Calculated properties

Y$_2$IrPtAl$_4$ (space group Amm2, no. 38) was studied in r2SCAN, where its volume equals 19.1 Å³/atom.
Within r2SCAN, Ca$_2$MnNi$_4$As$_3$ (space group P$\bar{4}$m2, no. 115) is found to have a volume of 15.9 Å³/atom.
Within r2SCAN, Mg3Ir2Si (space group Fd-3m) is found to have a volume of 16.2 Å³/atom.
Within r2SCAN, Sc3CP (space group Cmcm) is found to have a volume of 16.6 Å³/atom.
vanadium antimonate (space group P2$_1$/c, no. 14) was studied in r2SCAN, where its volume equals 11.0 Å³/atom.
Within r2SCAN, Ni$_3$V$_2$Se$_8$ (space group Pbam, no. 55) is found to have a volume of 20.1 Å³/atom.
Within r2SCAN, Ag$_3$Zn$_{12}$Ga (space group P4/mmm, no. 123) is found to have a volume of 14.9 Å³/atom.
Within r2SCAN, K2Rh2NpS6 (space group C2/m) is found to have a volume of 23.0 Å³/atom.
Zr3Co6Si2 (space group Im-3m) was studied in r2SCAN, where its volume equals 13.6 Å³/atom.
Au$_5$Bi$_6$ (space group C2/m, no. 12) was studied in r²SCAN+rVV10, where its volume equals 25.1 Å³/atom.
Sr$_2$Pt$_2$Al (space group Immm, no. 71) was studied in r2SCAN, where its volume equals 23.9 Å³/atom.
KNa$_2$InCl$_6$ (space group R3, no. 146) was studied in r²SCAN+rVV10, where its volume equals 26.4 Å³/atom.
Within r2SCAN, CaLa$_2$SnC (space group P4/mmm, no. 123) is found to have a volume of 27.4 Å³/atom.
Sc$_4$MoSi$_3$ (space group I4/mcm, no. 140) was studied in r2SCAN, where its volume equals 17.8 Å³/atom.
LaNiPdGa$_2$ (space group P4/nmm, no. 129) was studied in r2SCAN, where its volume equals 18.6 Å³/atom.
Na$_3$Ba$_3$AsP$_2$ (space group P$\bar{6}$2m, no. 189) was studied in r²SCAN+rVV10, where its volume equals 28.6 Å³/atom.